{"formula": "alpha-Al2O3", "sg": "R-3c", "case": "Ir on Al's site, charge +3, spin 3/2, about C3 symmetry, nucleus: O with 1 Ir at 1.87 Å and 3 Al at 1.93 to 2.12 Å, 1.87 Å from the atom with the most spin, mean of 3 alike", "xc": "HSE06", "¹⁷O hyperfine coupling (A_xx + A_yy + A_zz)/3 [MHz]": -8.44, "electron–nuclear dipolar coupling constant T for ¹⁷O (A∥ = A_iso + 2T) [MHz]": 8.51, "oxygen-17 quadrupole coupling constant (QCC) [MHz]": -3.99, "η_Q": 0.10, "net spin within the atom's Voronoi cell [electrons]": 0.288, "s-orbital spin population in the atom's PAW sphere [electrons]": 0.005}
{"formula": "monoclinic ZrO2", "sg": "P21/c", "case": "Pb_Zr center, charge -1, spin 1/2, about C1 symmetry, nucleus: O with 2 Zr at 1.99 to 2.10 Å and 1 Pb at 2.17 Å, 2.17 Å from the atom with the most spin", "xc": "PBEsol on HSE06 geometries", "remark": "this charge is never the stable one", "¹⁷O hyperfine coupling (A_xx + A_yy + A_zz)/3 [MHz]": -48.5, "electron–nuclear dipolar coupling constant T for ¹⁷O (A∥ = A_iso + 2T) [MHz]": -15.3, "oxygen-17 quadrupole coupling constant (QCC) [MHz]": -1.95, "net spin within the atom's Voronoi cell [electrons]": 0.098}
{"formula": "m-HfO2", "case": "Zr_Hf–Lu_Hf, charge +1, spin 1, about C1 symmetry, nucleus: O with 2 Hf at 2.04 to 2.09 Å and 1 Lu at 2.13 Å, 2.84 Å from the atom with the most spin", "xc": "DD-PBE0 on HSE06 geometries", "¹⁷O hyperfine coupling (A_xx + A_yy + A_zz)/3 [MHz]": -4.62, "electron–nuclear dipolar coupling constant T for ¹⁷O (A∥ = A_iso + 2T) [MHz]": -2.66, "oxygen-17 quadrupole coupling constant (QCC) [MHz]": 1.35, "net spin within the atom's Voronoi cell [electrons]": 0.055}